{"formula": "Cs2NiO2", "sg": "I4/mmm, No. 139", "xc": "r²SCAN", "shear modulus [GPa]": 10, "Young's modulus [GPa]": 27}
{"formula": "La2Mn2I", "sg": "P4/mbm", "xc": "PBE", "volume [Å³ per atom]": 26.2}
{"formula": "CsKHgTe2", "sg": "I-4m2, No. 119", "xc": "r²SCAN", "energy of formation [eV per atom]": -0.78}
{"formula": "Li3NdSb2", "sg": "P-3m1, No. 164", "xc": "r2SCAN+rVV10", "volume [Å³ per atom]": 22.2}